Relaxed structures from a DFT study of a free-standing 2.96 nm thick (101) film of Pt2Si (I4/mmm); 27 atomic layers, both faces Pt-terminated and cut 0.82 Å above the next Si layer

They can include metastable forms, forms that only their symmetry keeps from distorting, and reference structures, such as a clean host or a free molecule. Many lattices were held, and may come from another functional.

A film (18 Pt and 9 Si atoms), relaxed in PBEsol:
27
Lattice="3.9467 0 0 1.9733 3.5747 0 0 0 43" pbc="T T F"
Pt 1.973 2.086 7.874
Si 3.947 3.298 8.361
Pt 3.947 0.888 9.289
Pt 3.947 3.255 10.869
Si 3.947 0.894 11.701
Pt 1.973 2.116 12.507
Pt 3.947 1.005 14.14
Si 1.973 2.251 14.97
Pt 3.947 3.501 15.771
Pt 1.973 2.46 17.42
Si 1.973 0.138 18.227
Pt 3.947 1.389 19.048
Pt 1.973 0.318 20.684
Si 3.947 1.565 21.5
Pt 1.973 2.812 22.316
Pt 3.947 1.742 23.952
Si 1.973 2.993 24.773
Pt 1.973 0.671 25.58
Pt 1.973 3.205 27.229
Si 1.973 0.88 28.03
Pt 3.947 2.126 28.86
Pt 1.973 1.015 30.493
Si 3.947 2.237 31.299
Pt 1.973 3.451 32.131
Pt 3.947 2.243 33.711
Si 1.973 3.407 34.639
Pt 1.973 1.045 35.126

A film (18 Pt and 9 Si atoms), relaxed in r2SCAN:
27
Lattice="3.9467 0 0 1.9733 3.5747 0 0 0 43" pbc="T T F"
Pt 1.973 2.132 7.751
Si 3.947 3.342 8.27
Pt 3.947 0.933 9.193
Pt 3.947 3.302 10.79
Si 3.947 0.941 11.623
Pt 1.973 2.16 12.444
Pt 3.947 1.039 14.082
Si 1.973 2.283 14.922
Pt 3.947 3.53 15.732
Pt 1.973 2.473 17.386
Si 1.973 0.148 18.205
Pt 3.947 1.398 19.032
Pt 1.973 0.321 20.676
Si 3.947 1.565 21.5
Pt 1.973 2.81 22.324
Pt 3.947 1.733 23.968
Si 1.973 2.982 24.795
Pt 1.973 0.658 25.614
Pt 1.973 3.175 27.268
Si 1.973 0.848 28.078
Pt 3.947 2.092 28.918
Pt 1.973 0.971 30.556
Si 3.947 2.19 31.377
Pt 1.973 3.404 32.21
Pt 3.947 2.198 33.807
Si 1.973 3.363 34.73
Pt 1.973 0.999 35.249
